Simulation summary

An O atom (bonded to 1 In and 2 Zn; 2.68 Å from the defect) at an O vacancy holding two H (charge 0; as two H on metals; the missing O was bonded to 1 In, 1 Ga and 1 Zn; nearest metals Ga at 1.7 Å, Zn at 1.8 Å, In at 2.7 Å, Zn at 2.8 Å and In at 3.5 Å) in low-density non-crystalline InGaZnO$_4$ (mass density 5.24 g/cm³) was studied in DFT-r2SCAN (remark: such values missed their lab check; a learned potential made the glass), where its ¹⁷O QCC (C_Q) equals 4.95 MHz and its quadrupole asymmetry parameter η equals 0.48.
Within DFT-HSE06, isolated O adatom on an unsupported InSe monolayer (remark: the same atoms are lower as another defect; such sites, shapes and spins missed their lab check) is found to have a height of the O atom above the outermost atomic plane (q = +1) of 0.31 Å, a Bader charge of the O atom in charge state +1 of -1.13 e, a total magnetic moment (spin only) in charge state 0 of 0.0 Bohr magnetons, a d(O–Se) to the nearest neighbour at q = 0 of 1.74 Å, a height of the O atom above the outermost atomic plane (q = 0) of 0.34 Å and a Bader charge of the O atom in charge state 0 of -1.13 e.
a 5-atom Ru cluster on TiN(111), with a full layer of O in the places of the next N, and H on one O in three (most stable configuration found, no reaction with the surface) was studied in r²SCAN+rVV10 (remark: this method missed its lab check; rests on an intact structure that is metastable against reacting with the surface; an idealized termination), where its −E$_{form}$ per atom of the adsorbed cluster, relative to isolated adatoms (positive = stable) equals 1.84 eV, its E$_{detach}$ (one atom to an isolated adatom) equals 2.88 eV, its E/atom above the bulk metal equals 3.12 eV, its E$_b$ = (E$_{slab}$ + n E$_{atom}$ − E$_{cluster}$/slab)/n equals 3.55 eV and its fragmentation energy into adsorbed clusters of 3 and 2 atoms equals 3.47 eV.
A defect pair of a F atom occupying an O lattice site and a vacancy on the Ge sublattice in rutile GeO$_2$ (ground-state structure at each charge state q) was studied in DD-r²SCAN (remark: not checked against measurements), where its relaxation volume in charge state -2 with the Fermi level at the valence band maximum equals 6.0 Å^3 and its relaxation volume for q = -2, E$_F$ at the CBM equals -10.7 Å^3.
A surface Hf atom (bonded to 7 O, and to Cl of the adsorbate; 1.8 Å below the adsorbate-free surface's top heavy atom) beside intact adsorbed ZrCl4 on hydroxylated monoclinic HfO$_2$($\bar{1}$11) surface (2.3 terminal OH/nm², 2.3 bridging OH/nm²) (adsorbed at an areal density of 0.76/nm²) was studied in r²SCAN ΔSCF on r²SCAN+rVV10 geometries (remark: its lab check passed, but had no case like this; its calibration, in a metal, may not carry over; at best metastable, as a reacted form is lower; a bond of the surface opens; less sure for a transition metal in a compound), where its Hf 4f7/2 XPS peak position on a binding-energy scale zeroed at the adsorbate-free surface's vacuum level and calibrated with one measured line equals 21.46 eV.
Within r²SCAN on r²SCAN+rVV10 geometries, a surface Zn atom (bonded to 2 O, and to 2 Cl of the adsorbate; 0.2 Å above the adsorbate-free surface's top heavy atom) beside the adsorbed product of the step MoO2Cl* → MoO2* + Cl* (earlier: MoO2Cl2 dissociates at its bond to Cl) on bare (10$\bar{1}$0) facet of hexagonal wurtzite ZnO (adsorbed at an areal density of 0.75/nm²) (remark: the product may have lower forms) is found to have a net Bader charge of the zinc atom in the ground state of 1.26 e and a Bader charge on Zn in the core-hole state, including the charge of the hole of 1.80 e.
Within HSE06-D3(BJ) on r²SCAN+rVV10 geometries, a bilayer of MoSSe (S-Mo-Se from the bottom) in AbA CaC stacking (sites lettered from the bottom, anions in capitals) (remark: not checked against measurements; sensitive to the layer spacing, which this method didn't relax) is found to have a total energy relative to the AbA BcB configuration of 10.81 meV per unit cell.
Within DFT-r2SCAN, the interface of SiO$_2$ on Si$_{0.5}$Ge$_{0.5}$(001) (strained to match Si) with a nearby Si dangling bond whose three back bonds go to Ge, O and Si (0.7 Å into the Si0.5Ge0.5 from interface 2, total charge 0, reaction: Si• + H2 → Si-H + H) (remark: one path at one site in one model; the released atom ends up bonded, not free; only H's modes are counted; the same calculation in HSE06 missed its lab check) is found to have a zero-point vibrational energy (ZPVE) correction to the forward barrier height, with H of -0.123 eV, a zero-point correction to the forward migration or reaction barrier for ²H of -0.087 eV, a ZPE correction to the reverse activation energy (H) of -0.143 eV, a zero-point vibrational energy correction to the reverse activation barrier, deuterium isotope of -0.101 eV, a ZPE correction to ΔE$_{rxn}$ with ordinary hydrogen (protium) of 0.020 eV and a ZPE correction to the reaction energy (D) of 0.014 eV.
wurtzite AlN containing 8.33 at.% yttrium relative to total cations ((0001) film, -2% biaxial strain, one Al$_{44}$Y$_4$N$_{48}$ SQS) was studied in DFT-r2SCAN (remark: not checked against measurements), where its static dielectric constant perpendicular to c at fixed strain equals 8.22 and its static dielectric constant along c at fixed strain equals 9.83.
The band of the O-H stretch of weakly hydrogen-bonded OH bonded to Sn (6 modes per cell) on hydroxylated rutile SnO2(110), with 4.7 terminal OH and 4.7 bridging OH per nm² (1.3 nm² cell) was studied in DFT-PBEsol (remark: such values missed their lab check in r2SCAN+rVV10), where its intensity-weighted ⟨ν̃_harm⟩ equals 3569 1/cm.
a Ga vacancy near the interface of Al2O3 on GaN(0001) (6.1 Å into the GaN from interface 1, the Ga face, (0001), of GaN against Al2O3, at a site bonded to 4 N, Fermi level at the VBM of GaN, against α-Ga) was studied in DFT-HSE06 (remark: one site in one model; a broken-symmetry spin state; a hybrid's energy for a metal is a doubtful reference; not checked against measurements), where its formation energy of the defect with charge q = +1 equals 7.19 eV.
Within dielectric-dependent range-separated hybrid r²SCAN, free-standing monolayer SnSe (puckered) (remark: such values missed their lab check) is found to have an absolute valence band edge energy on the vacuum scale of -5.08 eV.
Within r²SCAN+rVV10, a shorted capacitor of polar (Pca21) Hf0.5Zr0.5O2 (001) between W(110) electrodes (8 cation planes thick, ordered alloy, bcc W strained to fit the film, abrupt single-domain model, polarization counted from cubic fluorite, with 1/2 O removed and 1/2 N added for each outermost cation at its top interface, polarized toward the top interface) (remark: not checked against measurements) is found to have an out-of-plane internal field E$_{int}$ in the film (positive if parallel to the polarization) of -1.6 MV/cm.
The reaction [C6H5N]H* + Mo(NMe2)4 → [C6H5N]Mo(NMe2)3* + HNMe2 (Mo(NMe2)4 = tetrakis(dimethylamido)molybdenum) at a full inhibitor layer of aniline (bound by aniline → C6H6N* + ½ H2; 2.6 per nm²), less one molecule per cell, on bare Mo(110) (1.54 nm² cell) was studied in optB88-vdW//r²SCAN+rVV10 (remark: not checked against measurements; an unconfirmed saddle; its electronic state is in doubt), where its energy barrier with respect to the adsorbed state equals 0.35 eV.
Within RPBE//rev-vdW-DF2, the reaction SiH3* → SiH2* + H* on Ru(0001) is found to have a reaction barrier measured from the adsorbed reactant of 0.02 eV.
Within RPBE//rev-vdW-DF2, the reaction Ta(N(CH3)2)(NH)* + H* → Ta(NH)* + HN(CH3)2* on N-terminated ε-TaN(10-11) (remark: this method puts whole depositions too far uphill) is found to have a reaction energy with each species adsorbed separately of 0.81 eV.
dissociation of adsorbed H$_2$O into adsorbed OH and an adsorbed H atom on Si-terminated PtSi(011) (axes b < a < c) was studied in optB88-vdW//rev-vdW-DF2 (remark: not checked against measurements), where its reaction energy with each species adsorbed separately equals -1.65 eV.
the gas-phase dissociative ionization e⁻ + Mo(CO)4(CNMe) → Mo(CO)3(CNMe)⁺ + CO + 2 e⁻ (CNMe: methyl isocyanide) was studied in r²SCAN-D4//ωB97X-D3(BJ) (remark: not checked against measurements), where its reaction threshold energy from thermochemistry at 0 K equals 9.15 eV.
Within rev-vdW-DF2, the band of the Ge-H stretch of GeH3 bonded to Si (one mode per cell) at the reacting site after the step GeH4(g) → GeH3* + H* (at two bonded surface atoms (bare Si and bare Si)) on H/Si(110) (H-capped everywhere but the reacting site) (cell area 1.3 nm²) (remark: the product may have lower forms) is found to have a harmonic vibrational frequency of 2089 1/cm.
The reaction OH* + BuNH2 → C4H10N* + H2O (BuNH2 = butylamine) on methylated amorphous SiO2 (a model of SiOCH), with 2.8 Si-CH3 and 1.4 OH per nm² (1.45 nm² cell) was studied in HSE06-D3(BJ)//r²SCAN+rVV10 (remark: r2SCAN+rVV10 missed its lab check on barriers; one patch of a glass that a learned potential made; the slab may have a lower form), where its energy barrier with respect to the adsorbed state equals 1.61 eV and its apparent barrier (transition state vs. separated reactants) equals 0.49 eV.
Within HSE06 on r²SCAN+rVV10 geometries, GaN, layered hexagonal, buckling suppressed by constraint, Sc dopant on 8.33% of cation sites (0% biaxial strain relative to the wurtzite phase's (0001) plane, one Ga$_{44}$Sc$_4$N$_{48}$ SQS cell) (remark: not checked against measurements) is found to have a highest occupied level with respect to that of the wurtzite film, using the anions for alignment of 0.42 eV and a lowest unoccupied level with respect to that of the wurtzite film, using the anions for alignment of 0.26 eV.
Within detailed balance with unit sticking on optB88-vdW//rev-vdW-DF2, W(110) with adsorbed HCN (remark: the same calculation in rev-vdW-DF2 missed its lab check on binding energies) is found to have a lg(k$_{des}$/s⁻¹) at T = 200 °C of -19.0, a lg(k$_{des}$/s⁻¹) at T = 300 °C of -12.7 and a lg(k$_{des}$/s⁻¹) at T = 400 °C of -8.3.
a shorted capacitor of polar (Pca21) Hf0.5Zr0.5O2 (001) between Mo(110) electrodes (8 cation planes thick, ordered alloy, bcc Mo strained to fit the film, abrupt single-domain model, polarization counted from cubic fluorite, with 1/2 H added for each outermost cation at its top interface, polarized away from the top interface, planes counted from the interface that the polarization points away from) was studied in r²SCAN+rVV10 (remark: not checked against measurements), where its avg. cation Bader charge, cation plane no. 1 equals 2.49 e, its avg. cation Bader charge, cation plane no. 2 equals 2.67 e, its avg. cation Bader charge, cation plane no. 3 equals 2.67 e, its avg. cation Bader charge, cation plane no. 4 equals 2.67 e, its avg. cation Bader charge, cation plane no. 5 equals 2.67 e and its avg. cation Bader charge, cation plane no. 6 equals 2.67 e.
the gas-phase reaction SiH3N(C(CH3)(NCH(CH3)2))(CH(CH3)2) → CH3CH(CH3)NC(CH3)NC(CH3)CH3 + SiH4 was studied in r²SCAN-D4//PBE0-D3(BJ) (remark: the same calculation in ωB97M-V missed its lab check on main-group barriers), where its activation enthalpy at 298 K (one step) equals 202.7 kJ mol⁻¹.